DFT results

Within HSE06 hybrid DFT, Ca on Y's site next to Si on Y's site in cubic Y2O3 [Ia-3] (charge -1, spin 1/2, on the Y site with 6 O at a mean 2.28 Å and the Y site with 6 O at a mean 2.28 Å, about C1 symmetry, nucleus: Y with 6 O at 2.22 to 2.68 Å, 3.89 Å from the atom with the most spin) (remark: hardly checked against measurements for such a metal; this charge is never the stable one; the orbital term is left out, and may be large; the isotropic part lacks core polarization) is found to have a principal ⁸⁹Y hyperfine value (smallest in size) of -56.7 MHz, a principal ⁸⁹Y hyperfine value (middle in size) of -58.6 MHz and a principal ⁸⁹Y hyperfine value (largest in size) of -72.8 MHz.